When MnFeNi2 in P4/mmm is calculated with MEAM (force field) (remark: doubtful: it relaxed to a cell whose proportions differ from the given one's by over 8%), the c44 is 73.41 GPa, the Poisson's ratio (Voigt–Reuss–Hill average) is 0.327, the longitudinal wave speed c_L in a polycrystal is 5.622 km s⁻¹, the shear sound speed (polycrystalline) is 2.853 km s⁻¹ and the θ_D^el is 420.6 K. We ran GGA-PBE on the (010) surface plane of Ta₂O₅ (ditantalum pentoxide) in No. 65 (d_slab = 6.5 Å) (remark: doubtful: it includes the strain energy of another functional's geometry) and found that its specific surface energy is 0.6 J m⁻². We ran PBE+D3(BJ) on a sheet of ScSbSeTe2 in R3m (1 layer) (remark: doubtful) and found that its conduction band minimum below the vacuum level is 4.8 eV. We ran LDA on the (111) surface plane of Al₂Ru in No. 225 (d_slab = 13.3 Å) and found that its vacuum work function is 4.7 eV. When a V_Se⁰ center in a sheet of HfSSe (simulation box of 36 atoms) is calculated with r²SCAN, the vacuum work function is 4.8 eV. When the (112̄0) surface plane of CuInSSe in No. 156 (d_slab = 8.0 Å) is calculated with GGA-PBE, the average nearest-neighbor distance is 2.392 Å, the film thickness (nucleus to nucleus) is 6.872 Å and the min. internuclear distance is 2.327 Å. We ran GGA-PBE on a Ti_In⁰ center in Ti₃InN₄ in No. 221 (simulation box of 32 atoms) and found that its D(E) averaged from about 0.4 eV below to about 0.4 eV above E_F is 0.396 states/eV per atom. When IrPtSi₂ in No. 31 is calculated with GGA-PBE, the lattice constant a is 3.573 Å, the cell length b is 5.475 Å and the c-axis lattice parameter is 6.085 Å. When a V_Ir⁰ center (6-fold site) in Sc₄Ir₇Si₆ in No. 229 (simulation box of 34 atoms) is calculated with GGA-PBE, the D(E) averaged from about 0.4 eV below to about 0.4 eV above E_F is 0.479 states/eV per atom. When SnPbSi₄Ge₆ in No. 8 is calculated with GGA-PBEsol, the maximum zone-centre phonon frequency ω_max of the modelled cell is 393.3 cm⁻¹ and the alloy formation enthalpy from the Imm2 parent compounds SnSi₂Ge₃ and PbSi₂Ge₃ is 1.247 meV/atom. When a sheet of NiGa2S4 is calculated with r²SCAN, the lattice constant a is 3.626 Å and the z_max − z_min of the atomic positions is 8.836 Å. We ran GGA-PBE on the (112̄0) surface plane of NiFe in No. 187 (d_slab = 4.9 Å) and found that its specific surface energy is 2.6 J m⁻². When the (100) surface of SnSiO4 in P-421m (8.9 Å film) is calculated with GGA-PBEsol, the conduction band minimum below the vacuum level is 5.7 eV. We ran GGA-PBE on the (100) surface plane of Pb₂Si₃C₅ in No. 5 (d_slab = 11.2 Å) and found that its ionization potential (IP) is 4.0 eV. We ran r²SCAN on the (112̄0) surface plane of ordered Ga₀.₇₅Al₀.₂₅As in No. 160 (d_slab = 10.0 Å) and found that its conduction band minimum below the vacuum level is 4.3 eV. We ran GGA-PBEsol on a Sb_Ge center in rutile germanium(IV) oxide in No. 136 (1 of 8 replaced) (remark: doubtful) and found that its average distance from the dopant site to its 6 nearest neighbors is 2.006 Å. When the (11-20) surface of AuAg in R-3m (5.7 Å film) is calculated with GGA-PBEsol, the average nearest-neighbor distance is 2.750 Å, the film thickness (nucleus to nucleus) is 4.219 Å and the min. internuclear distance is 2.731 Å. When Rb₂ScTlCl₆ in No. 225 is calculated with GGA-PBEsol, the cell volume per atom is 32 A^3/atom. When ordered MoS₀.₅Se₁.₂₅Te₀.₂₅ in No. 156 is calculated with r2SCAN+D3(BJ), the lattice constant a is 3.295 Å and the c-axis lattice parameter is 25.98 Å. We ran SevenNet-l3i5 (machine-learned potential) on NbCo2Ni in P4/mmm and found that its formation energy from the elements is -0.2 eV per atom. When the (111) surface of cubic SrF2 in Fm-3m (10.1 Å film) is calculated with GGA-PBE, the conduction band minimum below the vacuum level is 1.4 eV. When the (111) surface plane of antifluorite dipotassium telluride (d_slab = 9.5 Å) is calculated with rSCAN, the conduction band minimum below the vacuum level is 1.3 eV. Measurements on unstrained ZnGa2Se4 (defect chalcopyrite, I-4) find a band gap of 2.2 eV (298 K, approximate). We ran PBEsol+D3 on ZnGa₂Se₄ (zinc selenogallate) in No. 82 (+3% biaxial strain in the (001) plane) and found that its calculated maximum gap around the Fermi energy is 1.161 eV and its calculated occupied-unoccupied gap is 1.161 eV. We ran WC on BaCaH4Ge2O8 in I-4 (remark: doubtful) and found that its hole eff. mass (directional harmonic avg.) is 3.352 mₑ.